Calculated properties

According to r²SCAN+rVV10, the reaction MoOF4 → MoOF3* + F* at a full inhibitor layer of acetylacetone (enol) (bound by Hacac → C5H7O2* + ½ H2; 3.3 per nm²) on bare Mo(110) (1.54 nm² cell) (remark: other bonds change too) has a reacting Mo-F distance at the transition state (shorter of two) of 2.13 Å, a reacting Mo-F distance at the transition state (longer of two) of 3.00 Å and a reacting Mo-Mo distance at the transition state of 3.48 Å.